DFT results

I4/mmm Pt2Si(100) on P-62m SrAs(10-10) by r²SCAN+rVV10 (remark: this method failed a lab check: work of separation) -> work of interfacial separation 2.05 J/m^2